First-principles data

Calculations on Ca3Cu8Sn4 (space group P63mc) with r2SCAN yield a net magnetic moment μ of 0.00 μB per atom.

With r2SCAN, averaged at 300 K, we obtain for PbBr₂ (space group Fm-3m, cubic) a ⟨mh*⟩ of 1.14 m_e.

Calculations on HgPtO₂ (space group C2/m, monoclinic) with r2SCAN+D4 yield a conduction-band effective mass of 1.02 m_e.

With r2SCAN, from the optical spectrum, we obtain for MgHgPb (space group I4mm, tetragonal) a Drude plasma frequency of 6.37 eV.

Calculations on cubic double perovskite Ba₂ScTaO₆ with r2SCAN+rVV10 yield a volume of 13.8 Å^3/atom.

With PBEsol, we obtain for Li₇Ba₂Au (space group Amm2, orthorhombic) a formation energy per atom of -0.09 eV per atom.

With r2SCAN, we obtain for Ga₂UO₆ (space group P-31m, trigonal) a shear modulus of elasticity of 91 GPa and a modulus of elasticity of 238 GPa.

With r2SCAN, from the optical spectrum, we obtain for ScNbNi₂P₁₆ (space group P312, trigonal) a Drude plasma frequency of 1.60 eV.